Task: estimate the r2SCAN+rVV10 result for a (110) slab of MgZrN₂ (I4₁/amd) (thickness t = 4.7 Å).
Answer: surface formation energy 3.3 J/m^2

Task: estimate the GGA-PBEsol result for a (110) slab of CaMgAuAl (C2/m) (thickness t = 8.1 Å).
Answer: surface formation energy 1.2 J/m^2

Q: What does GGA-PBEsol give for the (10-10) surface of CoSn (P63/mmc) (6.7 Å film)?
A: The surface formation energy is 1.4 J/m^2.

Task: estimate the DFT-LDA result for a (001) slab of B20 NiSi (thickness t = 4.5 Å) (remark: doubtful: it includes the strain energy of another functional's geometry).
Answer: surface formation energy 1.3 J/m^2

Q: What does PET-OMat-S (machine-learned potential) give for the (0001) surface of Ba3RuN3 (P63/m) (10.9 Å film)?
A: The surface formation energy is 0.3 J/m^2.

Q: What does SevenNet-l3i5 (machine-learned potential) give for a (001) slab of NiB (Cmcm) (thickness t = 7.4 Å)?
A: The surface formation energy is 2.0 J/m^2.

Q: What does r2SCAN+SOC give for a (101̄1) slab of Ta₂W₃Mo₂ (R3̄m) (thickness t = 11.4 Å)?
A: The surface formation energy is 3.5 J/m^2.

Q: What does r2SCAN+D3(BJ) give for a (100) slab of α-V₂O₅ (Pmmn) (thickness t = 8.8 Å)?
A: The surface formation energy is 0.9 J/m^2.

Q: What does r2SCAN meta-GGA give for a (112̄0) slab of Zr₂N₂Te (P6₃/mmc) (thickness t = 3.7 Å)?
A: The surface formation energy is 1.0 J/m^2.

Task: estimate the PET-MAD-S 1.6 (machine-learned potential) result for a (110) slab of BaCd₂ (Imma) (thickness t = 4.4 Å).
Answer: surface formation energy 0.6 J/m^2

Task: estimate the PET-OMat-S (machine-learned potential) result for a (100) slab of Sc₂Se (Pnma) (thickness t = 3.6 Å).
Answer: surface formation energy 0.8 J/m^2

Q: What does GGA-PBEsol give for a (101̄1) slab of μ-Ta₇Fe₆ (thickness t = 8.4 Å)?
A: The surface formation energy is 3.4 J/m^2.

Task: estimate the DFT-LDA result for a (001) slab of In₃Te (Pnma) (thickness t = 16.1 Å) (remark: doubtful: it includes the strain energy of another functional's geometry).
Answer: surface formation energy 0.4 J/m^2

Task: estimate the PET-OMat-S (machine-learned potential) result for a (100) slab of MgZn₂S₂Se (Imm2) (thickness t = 3.9 Å).
Answer: surface formation energy 0.3 J/m^2

Q: What does GGA-PBEsol give for a (100) slab of MoPt₄ (I4/m) (thickness t = 15.5 Å)?
A: The surface formation energy is 2.8 J/m^2.

Q: What does r2SCAN meta-GGA give for the (0001) surface of La2Pd6P (R-3m) (11.3 Å film)?
A: The surface formation energy is 1.0 J/m^2.

Q: What does HSE06 hybrid DFT give for a (111) slab of Sc₆Si₂C (Fm3̄m) (thickness t = 20.0 Å) (remark: doubtful: it includes the strain energy of another functional's geometry)?
A: The surface formation energy is 1.2 J/m^2.

Q: What does DFT-LDA give for a (100) slab of SrIn₈ (I4/mmm) (thickness t = 14.7 Å) (remark: doubtful: it includes the strain energy of another functional's geometry)?
A: The surface formation energy is 0.5 J/m^2.

Q: What does DFT-LDA give for a (001) slab of CaIrO₃ (Pnma) (thickness t = 5.3 Å) (remark: doubtful: it includes the strain energy of another functional's geometry)?
A: The surface formation energy is 1.8 J/m^2.

Q: What does r2SCAN meta-GGA give for a (112̄0) slab of LiSbO₃ (R3̄c) (thickness t = 5.2 Å)?
A: The surface formation energy is 1.5 J/m^2.

Task: estimate the EAM (force field) result for a (001) slab of Ag₆Al (C2/m) (thickness t = 12.6 Å).
Answer: surface formation energy 1.1 J/m^2

Q: What does GGA-PBEsol give for the (100) surface of Cr3Al4 (I4/mmm) (6.0 Å film)?
A: The surface formation energy is 2.3 J/m^2.

Task: estimate the GGA-PBEsol result for a (100) slab of ordered Mg₀.₄Zn₀.₆S (Imm2) (thickness t = 3.9 Å).
Answer: surface formation energy 0.5 J/m^2

Task: estimate the GGA-PBEsol result for a (110) slab of NaAuC₂ (P4/mmm) (thickness t = 5.3 Å).
Answer: surface formation energy 0.2 J/m^2

Q: What does SG4 give for a (101̄1) slab of V₇W₆ (R3̄m) (thickness t = 8.4 Å) (remark: doubtful: it includes the strain energy of another functional's geometry)?
A: The surface formation energy is 3.4 J/m^2.

Task: estimate the PET-OMat-S (machine-learned potential) result for the (100) surface of In3GaP4 (I-42m) (14.4 Å film).
Answer: surface formation energy 0.9 J/m^2

Q: What does MACE-MPA-0 (machine-learned potential) give for the (100) surface of BaSnNb2O8 (C2/m) (9.0 Å film)?
A: The surface formation energy is 1.3 J/m^2.

Task: estimate the GGA-PBEsol result for a (110) slab of V₄MoMn₅ (P4/mmm) (thickness t = 4.0 Å).
Answer: surface formation energy 3.2 J/m^2

Task: estimate the r2SCAN+rVV10 result for a (100) slab of NaNiO₂ (Pmmn) (thickness t = 7.0 Å).
Answer: surface formation energy 2.1 J/m^2

Q: What does HSE06 hybrid DFT give for the (10-10) surface of CaPd2Sn (P63/mmc) (11.8 Å film) (remark: doubtful: it includes the strain energy of another functional's geometry)?
A: The surface formation energy is 1.1 J/m^2.

Q: What does GGA-PBEsol give for a (110) slab of PdNi₄ (I4/m) (thickness t = 4.0 Å)?
A: The surface formation energy is 2.7 J/m^2.

As measured, Ag (Fm-3m) has a mean surface energy of 1.14 J/m².
Task: estimate the GGA-PBEsol result for a (311) slab of face-centered cubic Ag (thickness t = 12.2 Å).
Answer: surface formation energy 1.2 J/m^2